Ca/Ta co-substituted Pca2₁ ZrO2 (Ca on 3.12% of cation sites, Ta on 6.25% of cation sites), cell and ions relaxed to zero stress, single Zr29Ta2CaO64 SQS cell / r2SCAN+rVV10 / volume per cation site: 33.85 Å³ / mean polar displacement of the anions from their fluorite sites: 0.288 Å
polar Pca2₁ HfO2 containing La on 6.25% of cation sites together with compensating O-site vacancies on 1.56% of O sites, (001) film, +1% epitaxial strain, one Hf30La2O63 SQS supercell / r2SCAN+rVV10 / volume per cation site: 34.26 Å³ / mean polar displacement of the anions from their fluorite sites: 0.267 Å / mean in-plane stress (positive if tensile): 4.2 GPa
t-Hf0.5Zr0.5O2:Mg (P42/nmc) with 9.38% Mg on the cation sublattice and 4.69% charge-compensating V_O on the O sublattice, cell and ions relaxed to zero stress, single Zr15Hf14Mg3O61 SQS cell / r2SCAN+rVV10 / volume per cation site: 32.72 Å³
wurtzite AlN with Mg on 8.33% of the cation sites and Ti on 8.33% of the cation sites, stress-free, one quasi-random Al40Mg4Ti4N48 cell, uniform polarization reversal through the layered hexagonal structure / r2SCAN+rVV10 / volume per cation site (at the transition state): 20.23 Å³ / c/a ratio (at the transition state): 1.313 / calculated band gap (at the transition state): 1.56 eV
tetragonal (P42/nmc) HfO2 with Gd on 12.5% of the cation sites and compensating vacancies on 3.12% of the O sites, clamped to the polar phase's (111) plane at +2% biaxial strain, in its own lowest orientation, one quasi-random Hf28Gd4O62 cell / r2SCAN+rVV10 (remark: the tetragonal cell is distorted, and is tetragonal only on average) / volume per cation site: 34.31 Å³ / mean in-plane stress (positive if tensile): 4.7 GPa
polar orthorhombic (Pca21) ZrO2 with Be on 6.25% of the cation sites and compensating vacancies on 3.12% of the O sites, stress-free, one quasi-random Zr30Be2O62 cell / r2SCAN+rVV10 / volume per cation site: 33.92 Å³ / mean polar displacement of the anions from their fluorite sites: 0.225 Å
AlN in the flat-layer P6_3/mmc-type hexagonal structure (planarity imposed), 8.33% of cation sites occupied by In, in-plane cell vectors of the wurtzite phase's (0001) plane scaled by -1% biaxial strain, one special quasi-random Al44In4N48 cell / r2SCAN+rVV10 / volume per cation site: 19.18 Å³ / c/a ratio: 1.477 / mean in-plane stress (positive if tensile): -40.1 GPa
polar Pca2₁ HfO2 containing Al on 6.25% of cation sites together with compensating O-site vacancies on 1.56% of O sites, (111) epitaxial film, -1% biaxial strain, alloy modeled by one Hf30Al2O63 SQS, polarization reversal of 32 formula units along the lowest path found without constraints / r2SCAN+rVV10 (remark: the saddle is unconfirmed) / volume per cation site (at the transition state): 33.66 Å³ / calculated band gap (at the transition state): 4.79 eV
AlN in the flat-layer P6_3/mmc-type hexagonal structure (planarity imposed), 4.17% of cation sites occupied by Gd, cell and ions relaxed to zero stress, single Al46Gd2N48 SQS cell / r2SCAN+rVV10 / volume per cation site: 20.07 Å³ / c/a ratio: 1.266
polar orthorhombic (Pca21) ZrO2 with La on 12.5% of the cation sites and compensating vacancies on 3.12% of the O sites, with the dopants filling adjacent cation planes in turn, normal to the polar phase's a axis, stress-free, Zr28La4O62 cell, lowest unconstrained path found for polarization reversal in 32 formula units / r2SCAN+rVV10 (remark: a more distorted form of the stress-free polar phase is lower) / volume per cation site (at the transition state): 35.32 Å³ / calculated band gap (at the transition state): 3.52 eV
Ge-doped polar orthorhombic (Pca2_1) Hf0.5Zr0.5O2 with Ge on 6.25% of the cation sites and uncompensated vacancies on 1.56% of the O sites, fully relaxed, one Hf15Zr15Ge2O63 SQS, uniform switching through the tetragonal P4_2/nmc structure / r2SCAN+rVV10 (remark: the tetragonal structure is distorted) / volume per cation site (at the transition state): 33.63 Å³ / calculated band gap (at the transition state): 3.41 eV
wurtzite-type GaN with calcium substituted on 12.5% and hafnium on 12.5% of the cation sites, zero pressure, single Ga36Ca6Hf6N48 SQS realization, lowest switching path found with all atoms free to move independently, 48 f.u. / r2SCAN+rVV10 / volume per cation site (at the transition state): 25.27 Å³ / c/a ratio (at the transition state): 1.600 / calculated band gap (at the transition state): 1.58 eV